Compound; Space group; Method; Result
rhombohedral ordered FrMg0.5Zn1.5F6; R-3m, #166; DFT (r2SCAN); "per-atom electron population of the occupied Zn(3d) states 9.7; occupied Zn 3d band centre relative to E_F -4.21 eV; per-atom electron population of the occupied F(2p) states 5.7; occupied F 2p band centre relative to E_F -2.18 eV"
orthorhombic PdCuO2; Pmmm, #47; r2SCAN+U; "per-atom electron population of the occupied Cu(3d) states 9.3; occupied Cu 3d band centre relative to E_F -5.02 eV; per-atom electron population of the occupied Pd(4d) states 8.5; occupied Pd 4d band centre relative to E_F -3.15 eV; per-atom electron population of the occupied O(2p) states 5.0; occupied O 2p band centre relative to E_F -5.43 eV"
monoclinic Au2Pd2Hf; C2/m, #12; DFT (r2SCAN); "per-atom electron population of the occupied Hf(5d) states 2.9; occupied Hf 5d band centre relative to E_F -3.05 eV; per-atom electron population of the occupied Pd(4d) states 9.3; occupied Pd 4d band centre relative to E_F -2.85 eV; per-atom electron population of the occupied Au(5d) states 9.6; occupied Au 5d band centre relative to E_F -4.80 eV"
monoclinic BaCl2·2H2O; P21/c, #14; DFT (r2SCAN); "per-atom electron population of the occupied Cl(3p) states 5.7; occupied Cl 3p band center relative to the valence band maximum -0.63 eV"
monoclinic C6H4CsNO3; P21/c, #14; r2SCAN+rVV10; "per-atom electron population of the occupied Cs(5p) states 6.0; occupied Cs 5p band center relative to the valence band maximum -6.46 eV; per-atom electron population of the occupied C(2p) states 2.5; occupied C 2p band center relative to the valence band maximum -5.35 eV; per-atom electron population of the occupied O(2p) states 4.8; occupied O 2p band center relative to the valence band maximum -2.74 eV"
SmMn6Ge6; P6/mmm; DFT (r2SCAN); "per-atom electron population of the occupied Ge(4p) states 2.9; occupied Ge 4p band centre relative to E_F -3.45 eV"
orthorhombic GaBi3Te6; Cmc21, #36; r2SCAN+rVV10; "per-atom electron population of the occupied Te(5s) states 1.8; occupied Te 5s band center relative to the valence band maximum -10.69 eV; per-atom electron population of the occupied Te(5p) states 4.3; occupied Te 5p band center relative to the valence band maximum -2.15 eV"
NZP-type CaZr4P6O24; -; DFT (r2SCAN); "per-atom electron population of the occupied Zr(4d) states 1.7; occupied Zr 4d band center relative to the valence band maximum -3.87 eV; per-atom electron population of the occupied P(3p) states 1.0; occupied P 3p band center relative to the valence band maximum -5.00 eV; per-atom electron population of the occupied O(2p) states 5.0; occupied O 2p band center relative to the valence band maximum -2.68 eV"
K3Li2F7; P2/m; DFT (r2SCAN); "per-atom electron population of the occupied K(3p) states 6.0; occupied K 3p band centre relative to E_F -9.84 eV; per-atom electron population of the occupied F(2p) states 5.6; occupied F 2p band centre relative to E_F -1.48 eV"
rhombohedral TlKB2Cl8; R-3, #148; r2SCAN+rVV10; "per-atom electron population of the occupied K(3p) states 6.0; occupied K 3p band center relative to the valence band maximum -11.49 eV; per-atom electron population of the occupied Tl(6s) states 2.0; occupied Tl 6s band center relative to the valence band maximum -2.17 eV; per-atom electron population of the occupied Tl(6p) states 0.7; per-atom electron population of the occupied B(2p) states 2.1"
orthorhombic BiPdBaSb; Cmcm, #63; r2SCAN+rVV10; "per-atom electron population of the occupied Bi(6p) states 3.6; occupied Bi 6p band centre relative to E_F -2.92 eV; per-atom electron population of the occupied Sb(5s) states 1.7; occupied Sb 5s band centre relative to E_F -9.46 eV; per-atom electron population of the occupied Sb(5p) states 3.9; occupied Sb 5p band centre relative to E_F -2.79 eV"
CrVAsO6; P42nm; r2SCAN+U; "per-atom electron population of the occupied As(4p) states 1.1; occupied As 4p band center relative to the valence band maximum -6.75 eV; per-atom electron population of the occupied O(2p) states 4.9; occupied O 2p band center relative to the valence band maximum -3.88 eV"
tetragonal Fe2CoF8; I-42m, #121; r2SCAN+U; "per-atom electron population of the occupied Co(3d) states 7.1; occupied Co 3d band center relative to the valence band maximum -2.14 eV; per-atom electron population of the occupied Fe(3d) states 5.5; occupied Fe 3d band center relative to the valence band maximum -6.39 eV; per-atom electron population of the occupied F(2p) states 5.7; occupied F 2p band center relative to the valence band maximum -3.59 eV"
triclinic C8H19N3O2SSn2; P-1, #2; r2SCAN+rVV10; "per-atom electron population of the occupied N(2p) states 3.3; occupied N 2p band center relative to the valence band maximum -5.39 eV; per-atom electron population of the occupied H(1s) states 0.6; occupied H 1s band center relative to the valence band maximum -5.42 eV; per-atom electron population of the occupied Sn(5s) states 0.9; occupied Sn 5s band center relative to the valence band maximum -7.11 eV"
monoclinic K2ZnAt4O12·2H2O; C2, #5; DFT (r2SCAN); "per-atom electron population of the occupied O(2p) states 5.0; occupied O 2p band center relative to the valence band maximum -2.22 eV; per-atom electron population of the occupied H(1s) states 0.3; occupied H 1s band center relative to the valence band maximum -7.40 eV"
trigonal PdMg6Li2; P-3m1, #164; DFT (r2SCAN); "per-atom electron population of the occupied Pd(4d) states 9.7; occupied Pd 4d band centre relative to E_F -2.98 eV"